DFT results

HgCd2Se3 (Fdd2) | r2SCANh | net magnetic moment μ: 0.00 Bohr magnetons per atom